| formula | symmetry | theory | remark | static dielectric constant |
|---|---|---|---|---|
| Ga2PAs | #31 | PBEsol | doubtful | 14.1 |